Computed values

Q: What does r2SCAN+rVV10 give for the band of the scissor of CH2 bonded to C and O (3 modes per cell) at the reacting site after the step O-H* + Hf(OEt)4 → O-Hf(OEt)3* + EtOH on α-cristobalite SiO<sub>2</sub>(101) surface with 4.9 single silanol groups per nm² (1.6 nm² per periodic cell) (remark: not checked against measurements; the product may have lower forms)?
A: The I<sub>IR</sub> per cell (E ⊥ surface) is 2.4 km/mol.